Calculated properties

Crystal; Symmetry; Case; Theory; Volume [Å³ per atom]
Cu2SiSe3; Cc; +0.75% biaxial strain in the (010) plane; r2SCAN; 20.9
trigonal RuCoPbO6; #149; -0.75% uniaxial strain along [0001]; r2SCAN; 11.9
monoclinic AgZnBi; #12; -1.2% biaxial strain in the (010) plane; HISS; 23.0
MnAu2Sn; Fm-3m; +0.75% uniaxial strain along [111]; MACE-MPA-0 (machine-learned potential); 18.9